First-principles data

At the r²SCAN level, trigonal Ta2NbCN2 (P3m1) shows a phonon-limited resistivity at 300 K of 21.8 μΩ cm.